First-principles data

DFT-LDA gives Bi2OSBr2 (P-4m2) (remark: doubtful) a hole conductivity effective mass (directional harmonic mean) of 0.716 m₀.

MACE-MPA-0 (machine-learned potential) predicts that PbSiCSn (P3m1) (remark: without LO-TO splitting) has a highest Γ-point phonon frequency of 708 cm^-1.

GGA-PBEsol gives YbMn2Sb2 (#164) a ΔEf of -0.24 eV per atom.

PET-OMat-S (machine-learned potential) gives cubic CaTiO3 (#221) a polycrystalline longitudinal elastic wave velocity vl of 8.957 km/s, a vt (polycrystal) of 5.133 km/s and an elastic Debye temperature θD of 746.6 K. In experiments on CaTiO3 (Pnma), the Debye temperature is 750 K (calorimetric, from low-temperature heat capacity). In experiments on CaTiO3 (perovskite, Pnma), the longitudinal speed of sound is 8.84 km/s (isotropic aggregate value) and the transverse speed of sound is 5.07 km/s (isotropic aggregate value).